[r²SCAN] Si dangling bond backed by two Si and one Ge near the SiO2/Si0.5Ge0.5(001) interface, with the Si0.5Ge0.5 strained to Si, 0.8 Å into the Si0.5Ge0.5 from interface 2, total charge +1, reaction: Si-H + H on an anion → bare Si + H2 (remark: one path at one site in one model; the reactants have a lower arrangement; the same calculation in HSE06 missed its lab check): reactant-state energy relative to the separated neutral dangling bond, H2 gas molecule and hole at the top of the Si0.5Ge0.5 valence band = 0.90 eV